compound  space group  case  method  resistivity times mean free path, ρλ (in the basal plane) [10⁻¹⁶ Ω m²]  resistivity times mean free path, ρλ (along c) [10⁻¹⁶ Ω m²]
La2 P1 Se1  P4/mmm  on the lattice of La2AsSe  PBEsol  20.14  20.27
Ba2Ag  P-3m1  -  WC  25.59  19.80
Pt3 W1  I4/mmm  -  r²SCAN  7.947  15.58
Ag1 Sc1 Y2  P4/mmm  -  r²SCAN  11.41  19.08